First-principles data

Calculations on rhombohedral Li$_2$NbAsO$_6$ [R3] (+3% axial strain in the [0001] direction) with DFT (PBEsol) yield a lattice parameter a of 5.042 angstrom, a unit cell dimension c of 14.39 angstrom, a D$_{calc}$ of 4.365 g/cm3, an average distance from each atom to its closest neighbor of 1.909 angstrom, a shortest bond length from Nb to its first coordination sphere of 1.916 angstrom and a maximum first-shell Nb–neighbour separation r$_{max}$ of 2.079 angstrom.
Calculations on rhombohedral Ga$_4$Al$_3$P$_7$ [R3m] (R3m chemical order, 14% hetero-pairs) with DFT (PBE) yield a mean atomic volume of 20.9 Å3/atom.
Calculations on InGa3Al2N6 [Cm] with PET-OMat-S+D3(BJ) (machine-learned potential) yield a Voigt–Reuss–Hill shear modulus of 99.34 GPa and an E$_{VRH}$ of 250.2 GPa.
Calculations on trigonal ordered In$_{0.5}$Ga$_{0.5}$N [P3m1] with DFT-LDA yield a bulk modulus B$_0$ of 166 GPa.
In the lab, SiC (P63mc) shows a formation enthalpy of -0.338 eV/atom (6H, 298 K). With vdW-DF-C09, we obtain for 6H-SiC [P63mc] (started as P63mc) (remark: doubtful: it includes the strain energy of another functional's geometry) a formation energy per atom of -0.26 eV per atom.
Calculations on orthorhombic InB$_2$N$_3$ [Cmc2$_1$] ((100) biaxial strain, ε = +0.75%) with r2SCAN meta-GGA yield a mean atomic volume of 8.4 Å3/atom.
Calculations on hexagonal Y$_2$MnFeO$_6$ [P$\bar{6}$m2] with r2SCAN meta-GGA (remark: not the ground state; doubtful: it includes the strain energy of another functional's geometry) yield a formation energy per atom of -2.87 eV per atom.
With r²SCAN+D3(BJ), we obtain for LiCuH2 [P63/mmc] a theoretical E$_g$^dir of 0.372 eV.